First-principles data

hydrogen-passivated silicon (111) surface outside the reaction site, reaction PH3(g) → PH2* + H* (dissociative adsorption) at two neighbouring top atoms (bare Si and bare Si), slab model with a 1.15 nm² lateral cell; RPBE//r2SCAN+rVV10 (remark: not checked against measurements); adsorption energy prior to reaction, negative for binding: -0.63 eV; energy of reaction, from isolated reactants to product: -2.15 eV